When an O vacancy with added H near the interface of HfO2/SiO2 on Si(001) (model 2) (0.8 Å into the amorphous SiO2 from interface 1, the upper (001) face of Si against SiO2) is calculated with r2SCAN meta-GGA (remark: one site in one model; the passivant doesn't stay bonded at the defect; its depth differs with its charge; not checked against measurements), the ΔE_pass (molecular H2 reference, EF at Si midgap, negative if exothermic) is 1.06 eV.